DFT results

Within r2SCAN+rVV10, C12H14Cl2N2OSZn in P-1 is found to have a quadrupole coupling size (O) of 10.4 MHz, a highest NQR line (O) of 3.12 MHz, a field gradient Vzz (S) of -20.8 ×10²¹ V/m², a field gradient's asymmetry (S) of 0.42, a quadrupole coupling size (S) of 34.9 MHz and a highest NQR line (S) of 18.0 MHz.